First-principles data

## LiZnPTe3Se (space group No. 1)
DFT-PBEsol results
remark: doubtful: the cell and its end members may not have kept one structure
alloy formation enthalpy from the I-4 parent compounds LiZnPTe4 and LiZnPSe4: -1.767 meV per atom

## LiZnPTe2Se2 (space group No. 5)
DFT (r2SCAN) results
remark: doubtful: it includes the strain energy of another functional's geometry
alloy formation enthalpy from the I-4 parent compounds LiZnPTe4 and LiZnPSe4: 6.991 meV per atom